Calculated properties

Crystal, Symmetry, System, Method, Remark, Result
bare Ru(0001) slab, -, "surface Ru atom (bonded to 9 Ru, and to N of the adsorbate; 0.1 Å above the adsorbate-free surface's top heavy atom; one of 3 alike) beside adsorbed atomic N, adsorbed at a surface density of 0.99 × 10¹⁴ per cm²", PBEsol ΔSCF on r2SCAN+rVV10 geometries, -, "Ru 3d5/2 binding energy (referenced to the Fermi level, calibrated to one measured line) 279.96 eV; EB(Ru 3d5/2) − EB(substrate Ru 3d5/2) -0.03 eV"
an extra Al atom in amorphous TaN, -, "relaxed from the largest voids, mean over sites", DFT-r2SCAN, this method missed its lab check; a learned potential made the glass; some hops end in hardly any well; some hops don't start from their lowest state; single hops understate the barrier to diffusion, "minimum single-hop barrier 1.31 eV; transition-state solution energy for the easiest hop, relative to bulk aluminum 1.87 eV"
Al(CH3CH(CH3)O)I2* on Al-terminated Al3Ti(110), -, -, detailed balance with unit sticking on rev-vdW-DF2, this method missed its lab check on binding energies, base-10 logarithm of the desorption rate constant in s⁻¹ at 200 °C -11.7; base-10 logarithm of the desorption rate constant in s⁻¹ at 300 °C -6.4; base-10 logarithm of the desorption rate constant in s⁻¹ at 400 °C -2.8
Na2Si2O5 (amorphous), -, "reaction Na-O + H2O → Na-OH + H-O of one molecule with one Na-O bond, for cleavage of one typical Na–O bond of length 2.23 Å, Na center bound to 5 O, departing O bound to 1 Si and 3 Na, angles at O of 97°, 97° and 134° to the bond", transition-state theory on r2SCAN+rVV10, "not checked against measurements; a learned potential made the glass; other bonds change too; includes the molecule's move from another atom, where it may react more easily; the attacked bond doesn't fully break; no tunnelling or back reaction", "lg A at 25 °C (prefactor A in s⁻¹, incl. ZPVE contribution) 13.2; lg A at 400 °C (prefactor A in s⁻¹, incl. ZPVE contribution) 13.2; lg A at 900 °C (prefactor A in s⁻¹, incl. ZPVE contribution) 13.3"
β-Si3N4, P63/m, "Al on Si's site next to interstitial O, charge +1, spin 1, about C1 symmetry, nucleus: Si with 4 N at 1.71 to 1.78 Å, 1.78 Å from the atom with the most spin", DD-PBE0 on HSE06 geometries, -, net spin within the atom's Voronoi cell -0.001 electrons
"4H-SiC(0001), with one OH on each top Si atom", -, "etch step (*C)3Si(OH) + HF(g) → (*C)3SiF + H2O(g) (HF replacing OH), 0.98 nm² cell", HSE06-D3(BJ)//r2SCAN+rVV10, on the hexagonally stacked one of this polytype's two terraces, "calculated pre-reaction bandgap of the thin slab with surface states 3.38 eV; pre-reaction highest occupied energy level of the slab with respect to vacuum -6.29 eV; E_LUMO − E_vac of the slab before reaction -2.91 eV; calculated electronic band gap of the thin slab model at the end of the step, including surface states, with any evolved gas removed 3.38 eV; highest occupied orbital energy ε_HOMO of the slab relative to E_vac (post-step, any volatile product removed) -6.43 eV; lowest unoccupied energy level of the slab relative to vacuum after the reaction step and removal of any gaseous product -3.05 eV"
O-vacancy defect near the interface of an amorphous Al2O3 film on amorphous SiO2, -, "0.9 Å into the amorphous SiO2 from interface 1, total charge 0, reaction: Si-Si + H2 → Si-H + H-Si", DFT-r2SCAN, one path at one site in one model; not checked against measurements, barrier for the forward reaction 2.65 eV; reverse activation energy 1.78 eV; total-energy change from initial to final state 0.86 eV
ordered Hf0.5Zr0.5O2, Pc, "F substituting for O, polar orthorhombic phase, Hf and Zr in alternate (001) planes, charge 0, spin 1/2, on the O site with 1 Hf and 2 Zr at a mean 2.11 Å, about C1 symmetry, nucleus: Zr with 7 O at 2.07 to 2.22 Å, 3.33 Å from the atom with the most spin", DD-PBE0 on HSE06 geometries, "hardly checked against measurements for such a metal; the orbital term is left out, and may be large; the isotropic part lacks core polarization", ⁹¹Zr anisotropic hyperfine coupling constant b (A∥ = a + 2b) -3.32 MHz
H2O* + O* → 2 OH* on the Mo(110) surface, -, -, RPBE//rev-vdW-DF2, a lower minimum lies just before the saddle, "ETS − EIS, with the reactants adsorbed separately as the initial state 0.45 eV"
gaseous CBr3I, -, name: tribromoiodomethane, r2SCAN-D4//ωB97X-D3(BJ), this method's mean absolute error is over its lab check's limit, IE_v 9.17 eV
α-cristobalite SiO2(101) surface with 2.4 trimethylsiloxy groups/nm² and 2.4 OH/nm², -, "etch step (*O)Si(CH3)3 + HF(g) → *OH + SiF(CH3)3(g) (HF breaking the last Si-O back bond), surface unit cell of 1.63 nm²", ωB97M-V//r2SCAN+rVV10, not checked against measurements, "adsorption energy E_ads prior to reaction, with negative values for exothermic adsorption -0.53 eV; net reaction energy including product desorption, relative to the separated reactants -0.23 eV; minimum ΔE_rxn over the sites sampled (separated reactants → separated products) -0.32 eV; reaction energy before product desorption, relative to the separated reactants -0.83 eV; reaction energy of the product desorption step 0.60 eV"
regular network O atom close to the interface of amorphous Al2O3 on amorphous InGaZnO4, -, "3.2 Å into the amorphous Al2O3 from interface 1, total charge +1, reaction: O-H → H on another O, sought towards the channel's middle", DFT-r2SCAN, one path at one site in one model; the products have a lower arrangement; only H's modes are counted; not checked against measurements, "ZPE correction to the forward barrier (H) -0.141 eV; ΔE_ZPE‡ (forward, D) -0.099 eV; zero-point energy correction to the reverse barrier for hydrogen -0.144 eV; change in reverse barrier height due to zero-point energy, D case -0.102 eV; ΔE_ZPE (reaction, H) 0.003 eV; ZPE(final state) − ZPE(initial state), D isotope 0.002 eV"
wurtzite AlN, P63mc, "vacancy of N, charge +2, spin 1/2, about C3v symmetry, nucleus: N with 4 Al at 1.82 to 1.93 Å, 3.17 Å from the atom with the most spin, mean of 3 alike", DFT-HSE06, -, net p-electron spin within the atom's projector augmented-wave sphere 0.010 electrons
bare Cu(100), -, "ordered monolayer of the thiol C11H24S (R-SH → RS* + ½ H2, R = undecyl), 5.26 molecules per nm², 2 per cell", rev-vdW-DF2, this kind of calculation missed its lab check; without the metal adatoms that real thiolates bind, "adlayer thickness from the outermost atom of the uncoated surface to that of the adsorbates, disregarding hydrogen 14.8 Å"
amorphous oxide of In and Ga in the atomic ratio 1:1, -, "O atom (bonded to 2 In and 1 Ga; 1.76 Å from the defect) at interstitial H (charge -1; as a hydroxyl; nearest metals Ga at 2.4 Å, Ga at 2.5 Å, In at 2.7 Å, In at 2.7 Å and Ga at 2.7 Å)", DFT-r2SCAN, "such values missed their lab check; a learned potential made the glass; metals trap two of the electrons, and in HSE06 such forms are almost never as stable as charge +1; includes a lasting rearrangement of the glass", NQCC C_Q for ¹⁷O 2.57 MHz; asymmetry parameter η of the electric field gradient tensor 0.42
wurtzite zinc oxide, -, "P substituting for O, charge 0, spin 1/2, about C1 symmetry, nucleus: O with 4 Zn at 1.96 to 1.99 Å, 3.29 Å from the atom with the most spin", PBEsol on HSE06 geometries, -, isotropic hyperfine interaction with the oxygen-17 nucleus -9.79 MHz; b(¹⁷O) in A∥ = a + 2b -5.98 MHz; ¹⁷O CQ -0.52 MHz; net spin within the atom's Voronoi cell 0.037 electrons